DFT results

[r2SCAN + one-dimensional multiphonon theory with HSE06 coupling] IGZO [P2/m], substitutional Mn impurity at the Ga site, cation-ordered structure, total magnetic moment 3 μB for q = +1 and 4 μB for q = 0 (remark: from an extrapolated curve; other routes probably dominate; such values missed their lab check badly, and real capture can be far faster): σ_p (direct multiphonon, 300 K, q = 0) = 7.1e-18 cm²
[optB88-vdW//rev-vdW-DF2] the reaction CH3CH2C(O)CHCHCHCH* → CH3CHC(O)CHCHCHCH* + H* on Ni(111) (remark: the same calculation in rev-vdW-DF2 missed its lab check): barrier height from the adsorbed reactant to the transition state = 0.48 eV